Calculated properties

crystal; symmetry; system; functional; remark; result
BaZn3P3; No. 223; substitutional magnesium on the zinc site, 1 in every 12 substituted; r²SCAN; -; "average distance from the dopant site to its 4 nearest neighbors 2.497 Å; volumetric strain based on volume per atom 1.594 %"
Ga2Al5P4As3; No. 160; substitutional selenium on the phosphorus site (site 3 of 4), 1 in every 16 substituted; r²SCAN; doubtful: the k-mesh, or the interpolation on it, may be too coarse; average distance from the dopant site to its 4 nearest neighbors 2.536 Å
eulytite (Bi4Si3O12); -; substitutional palladium on the silicon site, 1 in every 6 substituted; r²SCAN; -; "average distance from the dopant site to its 4 nearest neighbors 1.927 Å; volumetric strain based on volume per atom 1.046 %"
alpha-MoO3; -; substitutional lithium on the molybdenum site, x_Li = 12.5%; r2SCAN+rVV10; -; "average distance from the dopant site to its 4 nearest neighbors 2.027 Å; volumetric strain based on volume per atom 7.511 %"